tetragonal Y5RhS4 (yttrium rhodium sulfide) [No. 139] was studied in DFT-r2SCAN, where its Y 4d partial density of states at the Fermi level per eV per Y atom equals 0.65, its Rh 4d partial density of states at the Fermi level per eV per Rh atom equals 0.24 and its S 3p partial density of states at the Fermi level per eV per S atom equals 0.058.
orthorhombic Sc4GaO (scandium gallium oxide) [No. 63] was studied in DFT-r2SCAN, where its Sc 3d partial density of states at the Fermi level per eV per Sc atom equals 0.85, its Ga 4s partial density of states at the Fermi level per eV per Ga atom equals 0.011, its Ga 4p partial density of states at the Fermi level per eV per Ga atom equals 0.083 and its O 2p partial density of states at the Fermi level per eV per O atom equals 0.049.
Within DFT-r2SCAN, hexagonal La2CoGe3 (lanthanum cobalt germanide) [No. 191] is found to have a La 5d partial density of states at the Fermi level per eV per La atom of 0.58, a La 4f partial density of states at the Fermi level per eV per La atom of 0.056, a Co 3d partial density of states at the Fermi level per eV per Co atom of 0.97, a Ge 4s partial density of states at the Fermi level per eV per Ge atom of 0.008 and a Ge 4p partial density of states at the Fermi level per eV per Ge atom of 0.11.
Within DFT-r2SCAN, tetragonal intermetallic In8Ga [No. 139] is found to have an In 5s partial density of states at the Fermi level per eV per In atom of 0.13, an In 5p partial density of states at the Fermi level per eV per In atom of 0.24, a Ga 4s partial density of states at the Fermi level per eV per Ga atom of 0.11 and a Ga 4p partial density of states at the Fermi level per eV per Ga atom of 0.28.
Within DFT-r2SCAN, tetragonal Os3AlSi2 (osmium aluminum silicide) [No. 123] is found to have an Os 5d partial density of states at the Fermi level per eV per Os atom of 0.54, an Al 3p partial density of states at the Fermi level per eV per Al atom of 0.094 and a Si 3p partial density of states at the Fermi level per eV per Si atom of 0.082.
Within DFT-r2SCAN, orthorhombic intermetallic TiPtGa2 [No. 63] is found to have a Ti 3d partial density of states at the Fermi level per eV per Ti atom of 1.11, a Pt 5d partial density of states at the Fermi level per eV per Pt atom of 0.17, a Ga 4s partial density of states at the Fermi level per eV per Ga atom of 0.013 and a Ga 4p partial density of states at the Fermi level per eV per Ga atom of 0.12.
monoclinic intermetallic RhAuBi4 [No. 15] was studied in r²SCAN+rVV10, where its Rh 4d partial density of states at the Fermi level per eV per Rh atom equals 0.38, its Au 5d partial density of states at the Fermi level per eV per Au atom equals 0.054, its Bi 6s partial density of states at the Fermi level per eV per Bi atom equals 0.022 and its Bi 6p partial density of states at the Fermi level per eV per Bi atom equals 0.41.
Y4FeSb [C2/c] was studied in DFT-r2SCAN, where its Y 4d partial density of states at the Fermi level per eV per Y atom equals 0.52, its Fe 3d partial density of states at the Fermi level per eV per Fe atom equals 0.42, its Sb 5s partial density of states at the Fermi level per eV per Sb atom equals 0.012 and its Sb 5p partial density of states at the Fermi level per eV per Sb atom equals 0.080.
hexagonal intermetallic Sc2Ni3Ga [No. 194] was studied in DFT-r2SCAN, where its Sc 3d partial density of states at the Fermi level per eV per Sc atom equals 0.62, its Ni 3d partial density of states at the Fermi level per eV per Ni atom equals 0.49, its Ga 4s partial density of states at the Fermi level per eV per Ga atom equals 0.023 and its Ga 4p partial density of states at the Fermi level per eV per Ga atom equals 0.56.
tetragonal La2FeAgN (lanthanum iron silver nitride) [No. 123] was studied in DFT-r2SCAN, where its La 5d partial density of states at the Fermi level per eV per La atom equals 0.91, its La 4f partial density of states at the Fermi level per eV per La atom equals 0.12, its Fe 3d partial density of states at the Fermi level per eV per Fe atom equals 0.44, its Ag 4d partial density of states at the Fermi level per eV per Ag atom equals 0.075 and its N 2p partial density of states at the Fermi level per eV per N atom equals 0.057.
Within DFT-r2SCAN, orthorhombic Ce2Sc3Si4 (cerium scandium silicide) [No. 62] is found to have a Ce 5d partial density of states at the Fermi level per eV per Ce atom of 0.79, a Ce 4f partial density of states at the Fermi level per eV per Ce atom of 1.40, a Sc 3d partial density of states at the Fermi level per eV per Sc atom of 0.98 and a Si 3p partial density of states at the Fermi level per eV per Si atom of 0.16.
Within DFT-r2SCAN, trigonal Ba3YIn2O6 (barium yttrium indium oxide) [No. 164] is found to have a Ba 5d partial density of states at the Fermi level per eV per Ba atom of 0.19, an Y 4d partial density of states at the Fermi level per eV per Y atom of 0.040, an In 5s partial density of states at the Fermi level per eV per In atom of 0.27, an In 5p partial density of states at the Fermi level per eV per In atom of 0.32 and an O 2p partial density of states at the Fermi level per eV per O atom of 0.14.
Within DFT-r2SCAN, rhombohedral Sc2Ir3Ge (scandium iridium germanide) [No. 166] is found to have a Sc 3d partial density of states at the Fermi level per eV per Sc atom of 0.54, an Ir 5d partial density of states at the Fermi level per eV per Ir atom of 0.53, a Ge 4s partial density of states at the Fermi level per eV per Ge atom of 0.030 and a Ge 4p partial density of states at the Fermi level per eV per Ge atom of 0.30.
orthorhombic intermetallic MoPd3 [No. 59] was studied in DFT-r2SCAN, where its Mo 4d partial density of states at the Fermi level per eV per Mo atom equals 1.38 and its Pd 4d partial density of states at the Fermi level per eV per Pd atom equals 0.33.
monoclinic Ni2InGe (nickel indium germanide) [No. 11] was studied in DFT-r2SCAN, where its Ni 3d partial density of states at the Fermi level per eV per Ni atom equals 0.36, its In 5s partial density of states at the Fermi level per eV per In atom equals 0.054, its In 5p partial density of states at the Fermi level per eV per In atom equals 0.28, its Ge 4s partial density of states at the Fermi level per eV per Ge atom equals 0.051 and its Ge 4p partial density of states at the Fermi level per eV per Ge atom equals 0.34.
orthorhombic intermetallic SrPdAl4 [No. 63] was studied in DFT-r2SCAN, where its Sr 4d partial density of states at the Fermi level per eV per Sr atom equals 0.33, its Pd 4d partial density of states at the Fermi level per eV per Pd atom equals 0.12 and its Al 3p partial density of states at the Fermi level per eV per Al atom equals 0.27.
NiPd2As2 [Ibam] was studied in DFT-r2SCAN, where its Ni 3d partial density of states at the Fermi level per eV per Ni atom equals 0.44, its Pd 4d partial density of states at the Fermi level per eV per Pd atom equals 0.24, its As 4s partial density of states at the Fermi level per eV per As atom equals 0.033 and its As 4p partial density of states at the Fermi level per eV per As atom equals 0.41.
monoclinic intermetallic Y8RhZn2 [No. 12] was studied in DFT-r2SCAN, where its Y 4d partial density of states at the Fermi level per eV per Y atom equals 0.66, its Rh 4d partial density of states at the Fermi level per eV per Rh atom equals 0.31 and its Zn 3d partial density of states at the Fermi level per eV per Zn atom equals 0.013.
Within r²SCAN+U, rhombohedral Fe7CoCaSr7O24 [No. 160] is found to have a Sr 4d partial density of states at the Fermi level per eV per Sr atom of 0.002, a Ca 3d partial density of states at the Fermi level per eV per Ca atom of 0.002, a Co 3d partial density of states at the Fermi level per eV per Co atom of 0.13, a Fe 3d partial density of states at the Fermi level per eV per Fe atom of 0.099 and an O 2p partial density of states at the Fermi level per eV per O atom of 0.14.
Within DFT-r2SCAN, monoclinic intermetallic Zn7Al5 [No. 12] is found to have a Zn 3d partial density of states at the Fermi level per eV per Zn atom of 0.011 and an Al 3p partial density of states at the Fermi level per eV per Al atom of 0.27.
tetragonal La2RhIr3Si4 (lanthanum rhodium iridium silicide) [No. 115] was studied in DFT-r2SCAN, where its La 5d partial density of states at the Fermi level per eV per La atom equals 0.69, its La 4f partial density of states at the Fermi level per eV per La atom equals 0.093, its Rh 4d partial density of states at the Fermi level per eV per Rh atom equals 0.30, its Ir 5d partial density of states at the Fermi level per eV per Ir atom equals 0.46 and its Si 3p partial density of states at the Fermi level per eV per Si atom equals 0.39.
triclinic C9H13EuN4O9 [No. 2] was studied in r²SCAN+rVV10, where its Eu 5d partial density of states at the Fermi level per eV per Eu atom equals 0.009, its Eu 4f partial density of states at the Fermi level per eV per Eu atom equals 3.33, its C 2p partial density of states at the Fermi level per eV per C atom equals 0.14, its O 2p partial density of states at the Fermi level per eV per O atom equals 0.039, its N 2p partial density of states at the Fermi level per eV per N atom equals 0.13 and its H 1s partial density of states at the Fermi level per eV per H atom equals 0.00.
orthorhombic La3YSb2 (lanthanum yttrium antimonide) [No. 71] was studied in r²SCAN+rVV10, where its La 5d partial density of states at the Fermi level per eV per La atom equals 1.09, its La 4f partial density of states at the Fermi level per eV per La atom equals 0.092, its Y 4d partial density of states at the Fermi level per eV per Y atom equals 1.00, its Sb 5s partial density of states at the Fermi level per eV per Sb atom equals 0.011 and its Sb 5p partial density of states at the Fermi level per eV per Sb atom equals 0.080.
Within DFT-r2SCAN, monoclinic intermetallic V8Mn2Co [No. 12] is found to have a V 3d partial density of states at the Fermi level per eV per V atom of 0.64, a Mn 3d partial density of states at the Fermi level per eV per Mn atom of 0.30 and a Co 3d partial density of states at the Fermi level per eV per Co atom of 0.51.
Within DFT-r2SCAN, monoclinic BiY6P3Se2 [No. 12] is found to have an Y 4d partial density of states at the Fermi level per eV per Y atom of 0.52, a Bi 6s partial density of states at the Fermi level per eV per Bi atom of 0.002, a Bi 6p partial density of states at the Fermi level per eV per Bi atom of 0.15, a P 3p partial density of states at the Fermi level per eV per P atom of 0.064 and a Se 4p partial density of states at the Fermi level per eV per Se atom of 0.073.
Within DFT-r2SCAN, tetragonal intermetallic YAu2ZnAl [No. 119] is found to have an Y 4d partial density of states at the Fermi level per eV per Y atom of 0.82, an Au 5d partial density of states at the Fermi level per eV per Au atom of 0.087, a Zn 3d partial density of states at the Fermi level per eV per Zn atom of 0.009 and an Al 3p partial density of states at the Fermi level per eV per Al atom of 0.61.
tetragonal intermetallic MgAg2Al [No. 123] was studied in DFT-r2SCAN, where its Ag 4d partial density of states at the Fermi level per eV per Ag atom equals 0.030 and its Al 3p partial density of states at the Fermi level per eV per Al atom equals 0.27.
Sr4AlSn8 [Pmm2] was studied in DFT-r2SCAN, where its Sr 4d partial density of states at the Fermi level per eV per Sr atom equals 0.40, its Al 3p partial density of states at the Fermi level per eV per Al atom equals 0.14, its Sn 5s partial density of states at the Fermi level per eV per Sn atom equals 0.038 and its Sn 5p partial density of states at the Fermi level per eV per Sn atom equals 0.49.
HfZrGe2 [Pmc21] was studied in DFT-r2SCAN, where its Hf 5d partial density of states at the Fermi level per eV per Hf atom equals 0.25, its Zr 4d partial density of states at the Fermi level per eV per Zr atom equals 0.28, its Ge 4s partial density of states at the Fermi level per eV per Ge atom equals 0.008 and its Ge 4p partial density of states at the Fermi level per eV per Ge atom equals 0.048.
ZnGa2 [I4/mmm] was studied in DFT-r2SCAN, where its Zn 3d partial density of states at the Fermi level per eV per Zn atom equals 0.010, its Ga 4s partial density of states at the Fermi level per eV per Ga atom equals 0.13 and its Ga 4p partial density of states at the Fermi level per eV per Ga atom equals 0.28.
CaY2ZrN4 [P2/m] was studied in DFT-r2SCAN, where its Ca 3d partial density of states at the Fermi level per eV per Ca atom equals 0.002, its Y 4d partial density of states at the Fermi level per eV per Y atom equals 0.005, its Zr 4d partial density of states at the Fermi level per eV per Zr atom equals 0.008 and its N 2p partial density of states at the Fermi level per eV per N atom equals 0.016.
Within DFT-r2SCAN, orthorhombic MgFeB4 (magnesium iron boride) [No. 65] is found to have a Fe 3d partial density of states at the Fermi level per eV per Fe atom of 0.069 and a B 2p partial density of states at the Fermi level per eV per B atom of 0.009.